First-principles data

CuInGa₄Se₈ (copper indium gallium selenide) (P4̄2m, no. 111)
functional: DFT-r2SCAN
m_e*: 0.14 m_0

NaBaAgHfS4 (I-4)
functional: DFT-HSE06
remark: doubtful
m_e*: 1.03 m_0

C12H16CdN2O8 (C2/m), at 6 GPa
functional: r2SCAN+D3(BJ)
m_e*: 1.49 m_0

Hf₂FePtSb₂ (hafnium iron platinum antimonide) (I4̄2d, no. 122), biaxial ε_∥ = -2.4%, (001) plane
functional: DFT-HSE06
remark: doubtful: the k-points may have missed a band edge, or a crossing of bands
m_e*: 1.21 m_0

Lu2AlNbO7 (Cm), +1.6% biaxial strain in the (001) plane, other dimensions held
functional: DFT-PBEsol
remark: doubtful
m_e*: 2.70 m_0

AgRaSH (P4/nmm, no. 129)
functional: DFT-r2SCAN
m_e*: 0.27 m_0

ordered In₀.₆Al₀.₄P (R3m, no. 160), biaxial ε_∥ = -2%, (112̄0) plane
functional: optPBE-vdW
m_e*: 0.41 m_0

monoclinic aluminum niobate, [100]–[010] shear strain: +1.5%
functional: DFT-PBEsol
remark: doubtful
m_e*: 1.29 m_0